Q: What does r2SCAN+rVV10 give for the reaction O-H* + HfCl4 → O-HfCl3* + HCl (first ligand exchange) on hydroxylated α-Al2O3(0001), with 15.3 bridging OH per nm² (1.37 nm² cell) (remark: not checked against measurements)?
A: The E_ads of the unreacted molecule (negative = bound) is -2.66 eV and the energy of the separated products relative to the separated reactants, at the best site found is -1.88 eV.

Q: What does LAK on r2SCAN geometries give for an In atom (neighbours O at 2.08, 2.08, 2.14, 2.31 and 2.31 Å; nearest metal Zn at 3.17 Å; 4.2 Å from the defect) at an O vacancy (charge +1; the missing O was bonded to 2 In and 2 Zn; nearest metals In at 1.9 Å, In at 2.3 Å, Zn at 2.3 Å, Zn at 2.4 Å and Zn at 3.4 Å) in amorphous In-Ga-Zn-O (In:Ga:Zn = 1:3:2) (remark: not checked against measurements; a learned potential made the glass; the isotropic part lacks core polarization; this form is never the stable one in HSE06)?
A: The A_iso(¹¹⁵In) is 369 MHz, the smallest-magnitude principal value of the ¹¹⁵In hyperfine tensor is 364 MHz, the middle eigenvalue of the In-115 hyperfine matrix (ordered by magnitude) is 364 MHz and the ¹¹⁵In hyperfine coupling tensor principal component (largest in magnitude) is 379 MHz.

Q: What does GGA-PBEsol give for In-substituted wurtzite AlN (33.3% cation-site substitution) ((0001) film, equibiaxial strain +1%, one SQS realization (Al32In16N48), single polarization domain) (remark: the same calculation in r2SCAN+rVV10 missed its lab check)?
A: The d33,f (clamped film, out-of-plane) is 5.04 pm/V.

Task: estimate the PBEsol ΔSCF on r2SCAN+rVV10 geometries result for a Zr atom (in C4H13N2OZr; bonded to 2 N and O, and to 2 O of the surface) of the adsorbed product of the step O-Zr(NMe2)3* + H2O → O-Zr(NMe2)2(OH)* + HNMe2 (earlier: Zr(NMe2)4 binds at O-H and loses NMe2 as HNMe2) on α-cristobalite SiO2(101) with 4.9 single silanols per nm² (coverage 0.61 per nm²) (remark: its lab check passed, but had no case like this; its calibration, in a metal, may not carry over; the product may have lower forms; less sure for a transition metal in a compound).
Answer: zirconium 3d5/2 ionisation energy referred to the adsorbate-free surface's vacuum level after calibration against a single measured line 186.72 eV

Q: What does HSE06 ΔSCF give for an O atom (bonded to 2 Si at 1.63 to 1.65 Å with an angle of 135°; 2.7 Å from the defect's centre; 1.2 Å into the amorphous SiO2 from the interface) at a Si dangling bond (backed by three Si, a centre of the Pb family) with N in place of the Si (charge 0; 1.1 Å into the Si from the interface) in a stack of SiO2 on (001) silicon (model 3) (remark: atoms' shifts narrowly missed their lab check; one small model of the interface)?
A: The O 1s binding energy shift with respect to the same atom without the defect is 0.20 eV.

Task: estimate the optB88-vdW//rev-vdW-DF2 result for *Ru(C2H5)Cl(CO)3 + *H → *RuCl(CO)3 + *C2H6 on Ru(0001) (remark: the same calculation in rev-vdW-DF2 missed its lab check; a ligand is bound by another atom than usual).
Answer: E_act vs. separately adsorbed reactants 1.16 eV

Q: What does r²SCAN give for a Ga atom (neighbours O at 1.83, 1.84 and 1.85 Å; H at 1.59 Å; nearest metal Zn at 2.96 Å; 1.59 Å from the defect) at an O vacancy holding one H (charge -1; as H on metal; the missing O was bonded to 1 In, 2 Ga and 1 Zn; nearest metals Ga at 1.9 Å, Ga at 2.2 Å, In at 2.3 Å, Ga at 2.9 Å and Zn at 3.0 Å) in low-density non-crystalline InGaZnO4 (mass density 4.75 g/cm³) (remark: such values missed their lab check; a learned potential made the glass; metals trap two of the electrons, and in HSE06 such forms are almost never as stable as charge +1)?
A: The ⁷¹Ga quadrupolar coupling constant C_Q is 8.1 MHz and the η (EFG) is 0.25.

Q: What does rev-vdW-DF2 give for an ordered monolayer of the thiol C11H24S (R-SH → RS* + H*, R = undecyl, H* on a surface anion) on clean monoclinic HfO2(-111) (remark: this kind of calculation missed its lab check; at one density or more, protons moved, so the layer isn't quite the equation's product)?
A: The packing density with the lower energy per molecule (2.29 vs. 4.58) is 2.29 molecules/nm².

Q: What does r2SCAN-D4//PBE0-D3(BJ) give for the gas-phase reaction As(OtBu)3 → As(OtBu)2 + OtBu (remark: not checked against measurements)?
A: The bond dissociation enthalpy at 298 K is 302.3 kJ mol⁻¹.

Task: estimate the TASK result for interstitial H near the interfaces of the Si(001)/SiO2/Hf0.5Zr0.5O2 stack (4.8 Å into the amorphous Hf0.5Zr0.5O2 from interface 2, the first interface of SiO2 with Hf0.5Zr0.5O2, bonded to 1 O at charge +1, bonded to 1 Hf + 2 Zr at charge -1) (remark: one site in one model; one charge is only metastable; the H stays a proton, with its electrons on the stack's own atoms; the same calculation in HSE06 missed its lab check).
Answer: trap energy ET − EV for the +1/0 transition, referenced to the Si valence band 1.06 eV and trap energy ET − EV for the 0/-1 transition, referenced to the Si valence band -1.30 eV

Task: estimate the a collision-limit estimate on PBE0-D3(BJ) result for the gas-phase reaction Hf(NCO)(OMe)3 → Hf(OMe)3 + NCO (remark: not checked against measurements).
Answer: log10 of an upper bound on the high-pressure rate constant in s⁻¹ at 200 °C -36.6, log10 of an upper bound on the high-pressure rate constant in s⁻¹ at 300 °C -26.6 and log10 of an upper bound on the high-pressure rate constant in s⁻¹ at 400 °C -19.5

Q: What does HSE give for polar Pca2₁ ZrO2 containing Bi on 6.25% of cation sites together with compensating O-site vacancies on 1.56% of O sites (relaxed lattice parameters and positions (zero stress), one Zr30Bi2O63 SQS, no configurational averaging) (remark: not checked against measurements)?
A: The unit-cell edge length a is 5.303 Å, the lattice parameter b is 5.075 Å and the lattice constant c is 5.116 Å.

Q: What does r2SCAN+rVV10 give for the reaction Si-N + NH3 → Si-NH2 + H-N of one molecule with one Si-N bond in amorphous Si4O5N2 network (at one 1.84 Å bond picked for a low transition state and for a low product, with the attacked Si bonded to 3 O and 1 N, and the leaving N to 3 Si at angles of 110° and 142° to the bond) (remark: this method missed its lab check on reaction energies; a learned potential made the glass; the molecule falls apart with no barrier)?
A: The G(products) − G(reactants) at 25 °C with each gas at 1 bar is -1.28 eV, the G(products) − G(reactants) at 400 °C with each gas at 1 bar is -0.63 eV and the G(products) − G(reactants) at 900 °C with each gas at 1 bar is 0.20 eV.

Q: What does r2SCAN molecular dynamics give for one impact of a neutral 50 eV Ar atom on bare Si(100), with buckled dimers (p(2×2)) (incident along the normal, aimed at a point 0.1 Å from the highest Si atom, on a line that passes 0.10 Å from Si at the top and 1.82 Å from Si 1.4 Å below the top, slab at 0 K, depths below the host's highest atom, negative above it) (remark: one trajectory, not a mean)?
A: The depth of the projectile at t = 0.8 fs is -3.77 Å, the depth of the projectile at t = 5 fs is -3.12 Å, the depth of the projectile at t = 9.2 fs is -2.47 Å, the depth of the projectile at t = 13.5 fs is -1.82 Å, the depth of the projectile at t = 18.1 fs is -1.19 Å and the depth of the projectile at t = 19.2 fs is -1.08 Å.

Q: What does r2SCAN+rVV10 give for the reaction Si-Si + H2 → Si-H + H-Si of one molecule with one Si-Si bond in hydrogenated amorphous silicon carbide (a-SiC:H, 42 at.% H, Si40C44H60 cell) (at one 2.4 Å bond picked as typical, with the attacked Si bonded to 3 C and 1 Si, and the leaving Si to 1 H, 1 C and 2 Si at angles of 106°, 107° and 115° to the bond, before the molecule comes) (remark: the glass is a bond-switching model)?
A: The Bader charge on the attacked Si atom is 2.21 e and the net atomic charge of the leaving Si from Bader analysis is 1.09 e.

Task: estimate the LAK on r2SCAN geometries result for an O atom (neighbours Ga at 1.84 Å (which has 4 O), Ga at 1.89 Å (3 O), Zn at 2.14 Å (4 O), Zn at 2.24 Å (5 O); 5.15 Å from the defect) at an O vacancy holding one H (charge 0; as H on metal; the missing O was bonded to 1 In and 3 Ga; nearest metals Ga at 1.8 Å, Ga at 2.0 Å, Ga at 2.4 Å, In at 2.5 Å and Ga at 3.3 Å) in amorphous In-Ga-Zn oxide (In:Ga:Zn = 1:4:1) (remark: not checked against measurements; a learned potential made the glass; this form is never the stable one in HSE06).
Answer: A_iso(¹⁷O) -39.4 MHz, ¹⁷O hyperfine coupling Axx (smallest-magnitude principal value) -28.8 MHz, principal value of A(¹⁷O) with the second-largest magnitude -29.0 MHz and largest-magnitude ¹⁷O A-tensor principal component -60.2 MHz

Task: estimate the LDA result for a perovskite SrTiO3/SrHfO3 (110) superlattice (1 and 1 cation planes in turn, stress-free, space group P21, pseudocubic axes a ≤ b, single domain at 0 K and fixed strain) (remark: the same calculation in r2SCAN+rVV10 missed its lab check; the cell is polar, so this may be a frozen ferroelectric's response; omits the quantum motion that keeps real SrTiO3 non-polar).
Answer: smallest principal value of the zero-frequency dielectric tensor 26.0, intermediate principal static dielectric constant 39.0 and static dielectric constant εs (largest principal component) 51.0

Q: What does GGA-PBEsol give for rutile TiO2 ((101) film at 0% biaxial strain, space group I212121, the ideal rutile cell's axes) (remark: not checked against measurements; its symmetry isn't settled)?
A: The unit-cell edge length a is 4.593 Å, the b is 4.593 Å, the lattice parameter c is 2.939 Å and the volume per formula unit is 31.00 Å^3.

Q: What does LDA give for single-layer MoS2 encapsulated by one WS2 layer on each side in an AbA BaB AbA sequence (stacking sequence read from the bottom up, capital letters denote anions, lattice-matched by strain) (remark: not checked against measurements)?
A: The vdW gap d_vdW between layers 1 and 2 from the bottom (atomic plane to atomic plane) is 2.938 Å and the vdW gap d_vdW between layers 2 and 3 from the bottom (atomic plane to atomic plane) is 2.938 Å.

Task: estimate the optB88-vdW//rev-vdW-DF2 result for Al(CH2CHCH2)(ads) → Al(ads) + CH2CHCH2(ads) on RhAl(110) with mixed Al/Rh termination (remark: this method puts whole depositions too far uphill).
Answer: reaction energy with each species adsorbed separately 0.08 eV

Q: What does r2SCAN with semicore states give for a Ga atom (bonded to 5 O at 1.85 to 2.13 Å) in amorphous In-Ga-Zn-O (In:Ga:Zn = 1:2:1) (pristine structure from quench run 4) (remark: such values missed their lab check; a learned potential made the glass)?
A: The ⁷¹Ga quadrupolar coupling constant C_Q is 22.4 MHz.

Task: estimate the r2SCAN-D4//ωB97X-D3(BJ) result for gaseous ZrCpMe (name: (cyclopentadienyl)(methyl)zirconium) (remark: not checked against measurements; a ground state's spin is unsure).
Answer: electron affinity E(optimized neutral) − E(optimized anion) 0.59 eV and VDE of the anion 0.61 eV

Task: estimate the r²SCAN result for a Ga atom (bonded to 4 O; 2.41 Å from the defect) at interstitial H (charge -1; as a hydroxyl; nearest metals Ga at 2.4 Å, In at 2.6 Å, Ga at 2.9 Å, Ga at 3.0 Å and Ga at 3.1 Å) in a-InGaO (In:Ga = 1:1) (remark: such values missed their lab check; a learned potential made the glass; metals trap two of the electrons, and in HSE06 such forms are almost never as stable as charge +1; includes a lasting rearrangement of the glass).
Answer: ⁷¹Ga quadrupolar coupling constant C_Q 30.2 MHz and η (EFG) 0.26

Q: What does r²SCAN give for a Zn atom (bonded to 4 O; 3.05 Å from the defect) at an O vacancy (charge +2; the missing O was bonded to 2 In and 1 Zn; nearest metals Zn at 2.1 Å, In at 2.4 Å, In at 2.4 Å, Zn at 3.0 Å and In at 3.3 Å) in amorphous In-Ga-Zn-O (In:Ga:Zn = 5:1:6) (remark: not checked against measurements; a learned potential made the glass; includes a lasting rearrangement of the glass; without the cell's charged background, about 0.2 eV higher per unit of positive charge; with the core hole its sign may differ)?
A: The Zn 1s XPS binding energy shift (initial-state approximation) referenced to the mean of all Zn sites in the defect-free film is -0.13 eV and the ΔEB(Zn 1s, initial state) with respect to the same site in the defect-free cell is 0.06 eV.

Task: estimate the r2SCAN+rVV10 result for the etch step *PtO + *O → PtO2(g) (the Pt is an adatom, and takes O from the terrace) on Pt(111) with 0.9×10¹⁴ O/cm² on its terrace (1.07 nm² surface cell) (remark: not checked against measurements; its electronic state is in doubt).
Answer: E_act 0.75 eV, reverse activation energy from the adsorbed products 0.34 eV and overall energy barrier, desorption included (largest energy rise from any state to any later state) 3.00 eV

Task: estimate the optB86b-vdW on r2SCAN geometries result for Ag diffusing by the vacancy mechanism in tantalum(IV) carbide [#225] (substitutional on the C site, paired with a C vacancy, chemical potentials limited by the elemental phases or spontaneous vacancy formation, competing compounds neglected) (remark: the same calculation in r2SCAN missed its lab check; diffusion in real samples may be far faster).
Answer: diffusion activation energy at the equilibrium vacancy concentration under Ta-rich conditions 3.17 eV and diffusion activation energy at the equilibrium vacancy concentration under C-rich conditions 3.77 eV

Q: What does HSE06 on r2SCAN+rVV10 geometries give for HfO2 with the monoclinic P21/c structure and dual cation substitution by Sc (3.12%) and Ta (3.12%) (relaxed lattice parameters and positions (zero stress), one Hf30ScTaO64 SQS, no configurational averaging) (remark: not checked against measurements)?
A: The top of the occupied states relative to that of the polar Pca2_1 phase, anion-aligned is 0.04 eV and the CBM position referenced to the CBM of the polar Pca21 phase, using anion alignment is -0.07 eV.

Task: estimate the ωB97M-V/SMD//B3LYP-D4 result for the hydrolytic splitting of the silicon–oxygen bond of Si(OH)F2-OH with water as solvent (alternative associative route rather than the lowest found, in neat water with 3 additional explicit waters) (remark: this method missed its lab check; the vibrations don't confirm a saddle).
Answer: maximum Gibbs energy rise from the reactants or any minimum to a later transition state at 25 °C 69.6 kJ mol⁻¹

Task: estimate the r2SCAN+rVV10 result for tetragonal HfO2:Sc,P (P42/nmc, 9.38% Sc and 9.38% P relative to all cations) (relaxed lattice parameters and positions (zero stress), one Hf26Sc3P3O64 SQS, no configurational averaging) (remark: the tetragonal cell is distorted, and is tetragonal only on average).
Answer: mean Bader charge on Sc atoms 2.14 e, mean Bader charge on Hf atoms 2.73 e, mean Bader charge on P atoms 3.87 e and mean Bader charge on O atoms -1.39 e

Task: estimate the HSE06 on r2SCAN+rVV10 geometries result for wurtzite-structure AlN containing 12.5 at.% beryllium and 12.5 at.% silicon relative to total cations (relaxed lattice parameters and positions (zero stress), one Al36Be6Si6N48 SQS, no configurational averaging) (remark: this method missed its lab check).
Answer: calculated bandgap energy (counting any defect levels) 4.95 eV

Task: estimate the PBEsol + Boltzmann transport with a constant mean free path result for the K-Au-In compound KAu4In6 [#187] (r2SCAN-relaxed structure) (remark: not checked against measurements).
Answer: transverse orbital magnetoresistance Δρ/ρ at Bλ = 100 T nm (averaged over three axes) 4.2 %, transverse orbital magnetoresistance Δρ/ρ at Bλ = 1000 T nm (averaged over three axes) 85 %, orbital contribution to the longitudinal magnetoresistance at Bλ = 100 T nm, averaged over x, y and z 1.6 % and orbital contribution to the longitudinal magnetoresistance at Bλ = 1000 T nm, averaged over x, y and z 23 %

Task: estimate the ωB97M-V/SMD//B3LYP-D4 with no outer waters result for the aqueous conversion of [Ni(C7H5N2)(H2O)5]⁺ (octahedral, triplet, ligand bound by 1 ring N) to [Ni(C7H6N2)(OH)(H2O)4]⁺ (octahedral, triplet, ligand bound by 1 ring N, protonated at ring N) (balanced by liquid water; ligand, in any protonation state: benzimidazole) (remark: not checked against measurements).
Answer: Gibbs energy change under standard-state conditions at 25 °C 8.1 kJ mol⁻¹